amorphous InGaZnO4 (cooled at 270 K/ps), Ga atom (neighbours O at 1.79, 1.89 and 1.91 Å; nearest metal Zn at 2.69 Å; 1.82 Å from the defect) with the most spin in its sphere at an O vacancy holding one H (charge 0; as H on metal; the missing O was bonded to 1 In, 1 Ga and 2 Zn; nearest metals Ga at 1.8 Å, Zn at 1.9 Å, Zn at 2.2 Å, In at 2.4 Å and Zn at 3.4 Å) by r2SCAN (remark: a learned potential made the glass; it may ionize in a larger cell; this form is never the stable one in HSE06) => net s spin on the atom (in its PAW sphere) 0.066 electrons, net p spin on the atom (in its PAW sphere) 0.068 electrons, net d spin on the atom (in its PAW sphere) 0.010 electrons